compound, case, theory, lowest Wiberg bond order from V to the ligand's phosphoryl O, highest Wiberg bond order from V to the ligand's phosphoryl O, Wiberg bond order from V to oxo, lowest Wiberg bond order from V to water, highest Wiberg bond order from V to water
[VO(C2H6O7P2)(H2O)3](aq), "distorted octahedral, doublet, ligand bound by 2 phosphoryl O, protonated at alcohol O and phosphoryl O ×2; ligand, in any protonation state: 1-hydroxyethane-1,1-diphosphonate", ωB97M-V/SMD//B3LYP-D4 with no outer waters, 0.47, 0.48, 2.09, 0.14, 0.30